Calculated properties

Calculations on CsCdI<sub>2</sub>Br in Pmmm (+1.2% uniaxial strain along [010]) with PET-MAD-S 1.6 (machine-learned potential) (remark: without LO-TO splitting) yield a highest zone-center phonon of 136 cm⁻¹. Calculations on K<sub>2</sub>NaInAs<sub>2</sub> in Ibam with PBE (remark: without LO-TO splitting) yield a highest zone-center phonon of 197 cm⁻¹. With PET-OMAD-S (machine-learned potential), we obtain for GaSn<sub>2</sub>N in P6<sub>3</sub>/mmc (remark: without LO-TO splitting) a highest zone-center phonon of 186 cm⁻¹. With SevenNet-l3i5 (machine-learned potential), we obtain for Pb<sub>4</sub>SnS<sub>4</sub>Se in R3m (remark: without LO-TO splitting) a highest zone-center phonon of 237 cm⁻¹. With PET-MAD-S 1.6 (machine-learned potential), we obtain for W<sub>2</sub>MoSe<sub>9</sub> in Cmmm (remark: without LO-TO splitting) a highest zone-center phonon of 268 cm⁻¹. Calculations on BaAl<sub>2</sub> in Fd-3m with r2SCAN (remark: without LO-TO splitting) yield a highest zone-center phonon of 240 cm⁻¹. With PBEsol, we obtain for CsN<sub>2</sub> in I4/mmm (remark: without LO-TO splitting) a highest zone-center phonon of 1978 cm⁻¹. Calculations on YAuOSe in R3m with MACE-MPA-0 (machine-learned potential) (remark: without LO-TO splitting) yield a highest zone-center phonon of 236 cm⁻¹. With SevenNet-l3i5 (machine-learned potential), we obtain for MgLa2GeO6 in P4/mmm (remark: without LO-TO splitting) a highest zone-center phonon of 702 cm⁻¹. With LDA, we obtain for GaInAsSb in R3m (+3% uniaxial strain along [0001]) (remark: without LO-TO splitting) a highest zone-center phonon of 233 cm⁻¹. Calculations on alpha-titanium (+1% biaxial strain in the (0001) plane) with PBE (remark: without LO-TO splitting) yield a highest zone-center phonon of 186 cm⁻¹. With PET-OMat-S (machine-learned potential), we obtain for cubic PrO<sub>2</sub> (at 4 GPa) (remark: without LO-TO splitting) a highest zone-center phonon of 396 cm⁻¹. With GFN1-xTB (tight binding), we obtain for Ge<sub>3</sub>Si in P3m1 (+4.5% shear strain between [0001] and [11-20]) (remark: without LO-TO splitting) a highest zone-center phonon of 329 cm⁻¹. With MACE-MPA-0 (machine-learned potential), we obtain for Pb<sub>2</sub>Sn<sub>3</sub>C<sub>5</sub> in C2 (remark: without LO-TO splitting) a highest zone-center phonon of 473 cm⁻¹. With r2SCAN, we obtain for GeSi<sub>2</sub> in P-3m1 (+3.6% biaxial strain in the (0001) plane) (remark: without LO-TO splitting) a highest zone-center phonon of 488 cm⁻¹. With MACE-MPA-0 (machine-learned potential), we obtain for CaNd<sub>2</sub>FeO<sub>6</sub> in R-3 (remark: without LO-TO splitting) a highest zone-center phonon of 500 cm⁻¹.